Task: estimate the r²SCAN result for Ru incorporated on the Co sublattice (Ru_Co) (next to 4 B, 2 Co and 9 Ni) in Ni3Co4FeB4 (Amm2) (1 of 12 replaced).
Answer: ΔE_sub 0.50 eV

Task: estimate the HSE result for a NbHf2Sc3N6(0 1 0) slab (C2/m) (4.7 Å thick film).
Answer: workfunction 2.83 eV

Task: estimate the GGA-PBEsol result for GaCuBe2Se4 (I-42m).
Answer: mh* (harmonic average over directions) 0.339 m_e, shear modulus (VRH average) 39.15 GPa, Hill-averaged Young's modulus 100.2 GPa, C11 110.3 GPa, C12 57.21 GPa and C13 59.08 GPa

Task: estimate the vdW-DF2 result for RuGeSi (P4/nmm).
Answer: D(E) averaged from about 0.2 eV below to about 0.2 eV above EF 0.281 states/eV per atom